Simulation summary

| compound | symmetry | system | theory | remark | result |
|---|---|---|---|---|---|
| In-Ga-Zn oxide (amorphous, 2:1:3 metal atomic ratio) | - | O atom (neighbours Zn at 1.94 Å (which has 4 O), In at 2.15 Å (5 O), Zn at 2.16 Å (5 O), In at 2.24 Å (5 O); 3.34 Å from the defect) at an O vacancy holding one H (charge +1; as H on metal; the missing O was bonded to 1 In and 2 Zn; nearest metals Zn at 2.0 Å, Zn at 2.2 Å, In at 2.5 Å, Zn at 3.0 Å and In at 3.1 Å) | DFT (r2SCAN) | not checked against measurements; a learned potential made the glass; without the cell's charged background, about 0.2 eV higher per unit of positive charge; with the core hole its sign may differ | initial-state O 1s binding-energy shift (relative to its element's mean in the defect-free film) -0.13 eV; initial-state O 1s binding-energy shift (relative to the same atom without the defect) -0.72 eV |
| Ge(100)(2×1) with two H atoms per dimer (one on each Ge) | - | etch step (*Ge)2(*GeH)GeF + H2O(g) → (*Ge)(*GeH)GeF(OH) + *GeH (H2O breaking the Ge-Ge back bond), supercell cross-section 1.28 nm² | r2SCAN+rVV10 | this method missed its lab check on barriers | activation barrier (from the adsorbed state) 1.61 eV; transition-state energy (relative to the separated reactants) 1.15 eV; reverse barrier 0.86 eV |
| Al-substituted polar orthorhombic Hf0.5Zr0.5O2 with Al on 18.8% of cation sites and 4.69% of the O sites vacant to compensate it | - | fully relaxed, one Hf13Zr13Al6O61 special quasirandom structure (SQS), single-domain, x_1 along the long axis and x_3 along P, with P referenced to fluorite | hybrid DFT (HSE06) | not checked against measurements | elastic constant C11 253 GPa; elastic constant C22 308 GPa; elastic constant C33 282 GPa; elastic constant C23 76 GPa; elastic constant C13 37 GPa; elastic constant C12 77 GPa |
| SiCl4_ads → SiCl3_ads + Cl_ads on silicon-terminated TiSi2(111) with the C54 structure | - | - | harmonic transition-state theory on RPBE//rev-vdW-DF2 | the reactant is unbound in this method, so this means little | log10 of the forward rate constant in s⁻¹ (200 °C) 2.8; log10 of the forward rate constant in s⁻¹ (300 °C) 4.4; log10 of the forward rate constant in s⁻¹ (400 °C) 5.6 |
| a free-standing (111) film of 5 cation layers cut from polar orthorhombic (Pca21) ZrO2 | - | polar axis c, with 4 × (O replaced by 2 F) on each face per 46 Å² cell | PBEsol on r2SCAN+rVV10 geometries | not checked against measurements | energy of the crystal that it was cut from relative to the bulk monoclinic (P21/c) phase 52.3 meV per cation; vacuum level at the polarization's positive face minus that at its negative face -0.62 eV |
| thermal ALD of RuSi on Ru/Si-terminated CsCl-type RuSi(110) from Ru(acac)3, then Si3H8 | - | doses: 10 Pa for 2 s then 100 Pa for 10 s, with 5 s purges, acac: acetylacetonate | a mean-field microkinetic model on r2SCAN+rVV10//rev-vdW-DF2 (worse than guessing on published processes) | this model missed its lab check; the model has no sink for the precursor's carbon, so any that stays limits growth; saturation is unsure, as dense layers rebuild the surface; no growth of RuSi, with solid SiO2 favoured; that may be false, as this functional puts deposition too far uphill | net Ru growth per cycle (100 °C) 0.00 atoms/nm²; net Si growth per cycle (100 °C) 0.00 atoms/nm²; net Ru growth per cycle (200 °C) 0.00 atoms/nm²; net Si growth per cycle (200 °C) 0.00 atoms/nm²; net Ru growth per cycle (300 °C) 0.00 atoms/nm²; net Si growth per cycle (300 °C) 0.00 atoms/nm² |
| gas-phase reaction BCl2(NEtMe) → BCl(NEtMe) + Cl | - | - | PBE0-D3(BJ) | - | B-Cl distance to the leaving ligand in the reactant 1.770 Å; total Wiberg-Mayer bond order to the leaving ligand 1.11; relaxed force constant of the bond that breaks 321 N/m; Bader charge on the leaving ligand in the reactant -0.72 e; electronic dissociation energy to unrelaxed fragments 506 kJ/mol |
| the 180° domain wall on (31-40) in wurtzite MgTe | - | an IDB* with a kink every 3½ cells, whose step moves those kinks, at -3% biaxial strain across the polar axis | HSE06 on r2SCAN+rVV10 geometries | not checked against measurements; small changes of the gap are unreliable | computed band gap (of a single domain, on the supercell's k-mesh) 3.27 eV; computed band gap (with the walls, on the supercell's k-mesh) 3.31 eV; valence band edge relative to a single domain's 0.00 eV; conduction band edge relative to a single domain's 0.04 eV |
| splitting of a free GaCl(NH2) molecule into neutral Ga(NH2) and Cl fragments | - | - | ωB97M-V//ωB97X-D3(BJ) | not checked against measurements | bond dissociation energy at 0 K 2.38 eV |
| gaseous TaCl3(OiPr)⁻ | - | singlet, anion of: trichloro(isopropoxo)tantalum | r2SCAN-D4//ωB97X-D3(BJ) | - | electronic energy of the triplet relative to the singlet 0.16 eV |
| monoclinic HfO2 | P21/c | point defect Au_i, charge +2, spin 1/2, about Ci symmetry, nucleus: O with 1 Au at 2.09 Å and 3 Hf at 2.13 to 2.26 Å, 2.09 Å from the atom with the most spin, mean of 2 alike | hybrid DFT (HSE06) | this charge is never the stable one | isotropic ¹⁷O hyperfine coupling a -38.4 MHz; axial ¹⁷O hyperfine coupling b (A∥ = a + 2b) -24.1 MHz; quadrupole coupling eQVzz/h of ¹⁷O -5.35 MHz; field-gradient asymmetry η 0.36; net spin on the atom (in its Voronoi cell) 0.137 electrons; net s spin on the atom (in its PAW sphere) 0.005 electrons |
| aqueous conversion of [VCl(OH)2(H2O)3] (octahedral, triplet) to [VCl(OH)2(H2O)2] (trigonal bipyramidal, triplet) | - | water gained or lost referenced to the liquid | PBE0-D3(BJ)/SMD//B3LYP-D4 with no outer waters | not checked against measurements | standard Gibbs energy change at 25 °C 0.1 kJ/mol |
| zinc substituting for aluminum at the 180-degree domain wall on (11-20) in wurtzite AlN | - | (11-20) armchair IDB, defect in the -1 charge state, 107 Å² of wall per defect, wall constrained to stay flat while moving | PBEsol on r2SCAN+rVV10 geometries | not checked against measurements | barrier for the same area of wall without the defect 1.873 eV |
| clean amorphous InGaZnO4 surface | - | N atom (bonded to 2 C and Ti; one of 2 alike) of intact adsorbed Ti(NMe2)4, surface coverage 0.86 nm⁻² | HSE06 ΔSCF on r2SCAN+rVV10 geometries | not checked against measurements; one small patch, and a learned potential made the glass; at best metastable, as a reacted form is lower | core-level N 1s binding-energy shift (relative to N bonded to 2 C and Ti in gaseous Ti(NMe2)4) 0.62 eV |
| Si(NH2)3–NHSi(CH3)3 + H3O⁺(aq) (Si–N acid hydrolysis, SiCN cluster model) | - | associative attack at 1 molar etchant, with 3 more water molecules included explicitly | r2SCAN-D4/SMD//B3LYP-D4 | this method missed its lab check; probably overstates the barrier, as another protonated group would leave first; ωB97M-V's Si-N barriers are far below those from measured etch rates | Gibbs energy barrier at 25 °C (largest rise from the reactants or any minimum reached first) 46.3 kJ/mol; log10 of the Eyring rate per bond in s⁻¹ (25 °C, 1 mol/L of etchant) 4.7 |
| O vacancy with extra NH, near the a-Al2O3/a-InGaZnO4 interface | - | 5.1 Å into the a-Al2O3 from interface 1 | DFT (r2SCAN) | one site in one model; not checked against measurements | binding energy (positive if bound) relative to a free NH radical (charge 0 before and after) 7.04 eV |